compound & symmetry & theory & nearest neighbours (Au–Ge) [Å] & nearest neighbours (Pd–Ge) [Å] \\
\hline
PdAu₂Ge₄ & P2/m & DFT-r2SCAN & 2.56 & 2.60 \\